*CH2CHCHCH2 → *CH2CHCCH2 + *H over Rh(211); harmonic transition-state theory on optB88-vdW//rev-vdW-DF2 (remark: the same calculation in rev-vdW-DF2 missed its lab check on barriers); log₁₀ of the forward rate constant kf (s⁻¹) at 200 °C 3.0; log₁₀ of the forward rate constant kf (s⁻¹) at 300 °C 4.7; log₁₀ of the forward rate constant kf (s⁻¹) at 400 °C 5.9; log10 of the reverse reaction rate per site in s⁻¹ at unit coverages and 300 °C 8.6; log10 of the reactive sticking probability at 300 °C 0.0
reaction 3 IrCp(CO)2(g) + 5 SiH4(g) → Ir3Si5(s) + 3 CpH(g) + 6 CO(g) + 17/2 H2(g); RPBE//rev-vdW-DF2 (remark: this method missed its lab check, putting depositions too far uphill); reaction energy (electronic) -1.11 eV; free energy change of the reaction at 200 °C, 1 bar of each gas -6.98 eV; free energy change of the reaction at 300 °C, 1 bar of each gas -8.11 eV; free energy change of the reaction at 400 °C, 1 bar of each gas -9.25 eV
adsorbate-free W(110), O atom (bonded to C; one of 3 alike) of intact adsorbed Mo(CO)6, surface coverage 0.88 nm⁻²; r²SCAN ΔSCF on r²SCAN+rVV10 geometries (remark: not checked against measurements; at best metastable, as a reacted form is lower; a charge-transfer final state, so the main line may lie higher); O 1s binding energy plus the adsorbate-free surface's work function, minus the 1s binding energy of O bonded to C in gaseous hexacarbonylmolybdenum -2.05 eV; final-state (screening) part of the O 1s shift (relative to O bonded to C in gaseous hexacarbonylmolybdenum, after adding the adsorbate-free surface's work function) -2.36 eV
amorphous 1:3:2 indium-gallium-zinc oxide, O atom (of a hydroxyl; neighbours Zn at 2.02 Å (which has 4 O), Ga at 2.14 Å (6 O), In at 2.28 Å (5 O); H at 0.972 Å; 0.97 Å from the defect) at interstitial H (charge +1; as a hydroxyl; nearest metals Zn at 2.4 Å, Zn at 2.5 Å, Ga at 2.6 Å, Zn at 2.7 Å and In at 2.7 Å), spectral broadening 1 eV, measured ZnO peak used as the energy calibration standard; r²SCAN with a full core hole (remark: not checked against measurements; a learned potential made the glass); O K-edge XANES peak height (absolute cross section, peak 1 of 3) 1.27 Mb; O K-edge absorption cross section at the 2nd of 3 peaks 0.95 Mb; O K-edge XANES peak cross-section (peak 3 of 3) 0.57 Mb
tetragonal (P42/nmc) Hf0.5Zr0.5O2 with uncompensated O vacancies on 1.56% of the O sites, εxx = εyy = -2% referred to the polar phase's (111) plane, this phase's own lowest-energy orientation, one SQS realization, Hf16Zr16O63; LDA (remark: the same calculation in r2SCAN+rVV10 missed its lab check; the tetragonal cell is distorted, and is tetragonal only on average); mean static relative permittivity at constant strain 24.1; static permittivity normal to the film at fixed strain, with its fourfold axis at about 55° to the film's normal 22.3; lowest principal clamped static permittivity ε^S 17.3; intermediate principal static κ at fixed strain 25.7; largest eigenvalue of the static dielectric tensor at fixed strain 29.5
AlMe3 adsorbed on bare anatase TiO2(101), adsorbed without dissociation, 0.86/nm²; rev-vdW-DF2//r²SCAN+rVV10 (remark: not checked against measurements); adsorption energy relative to half a TMA dimer in the gas phase -0.93 eV
HfF4(100) with one added HfF4 unit, reaction Hf* + 4 F* + 2 pyridine(g) → HfF4(py)2(g) (py = pyridine) at the added Hf atom (originally bonded to 6 F), 1.52 nm² cell; RPBE//r²SCAN+rVV10 (remark: not checked against measurements); energy change of the overall reaction per etched atom -1.29 eV
the gas-phase reaction cyclo[C(CHCH2)CHCHCHCHCH] → cyclo[C(CHCH)CHCHCHCHCH] + H; RPBE//PBE0-D3(BJ) (remark: not checked against measurements); enthalpy of reaction at 298 K 435.2 kJ/mol